[ωB97M-V without VV10//ωB97X-D3(BJ)] gaseous SbCl2(NiPr2), name: dichloro(diisopropylamido)antimony (remark: not checked against measurements): α_iso (static, electronic) = 22.3 Å³
[ωB97M-V without VV10//ωB97X-D3(BJ)] gaseous NbCl5(NMe3), name: pentachloro(trimethylamine)niobium (remark: not checked against measurements): α_iso (static, electronic) = 24.8 Å³
[ωB97M-V without VV10//ωB97X-D3(BJ)] gaseous V(O)Et3, name: triethyloxovanadium (remark: not checked against measurements): α_iso (static, electronic) = 17.9 Å³